Simulation summary

compound; symmetry; case; method; remark; result
trigonal MnZr6S2; No. 157; neutral interstitial Ar, supercell of 27 atoms; DFT-PBEsol; doubtful; net spin magnetisation per cell 0.000 μ_B
SnSSe; I212121; As substituting for Se, 10% As; DFT-PBEsol; doubtful: it relaxed to a cell whose proportions differ from the given one's by over 8%; "net spin magnetisation per cell 1 μ_B; maximum site-projected spin moment 0.452 μ_B"
paratellurite (TeO2); -; Ir at the Te position, substitution level 1/8; r2SCAN+rVV10; -; "net spin magnetisation per cell 1 μ_B; maximum site-projected spin moment 0.529 μ_B"
MoO2Cl2; -; N substituting for O (site 2 of 2) in a sheet, 25% N; LAK; -; "net spin magnetisation per cell 1 μ_B; maximum site-projected spin moment 0.434 μ_B"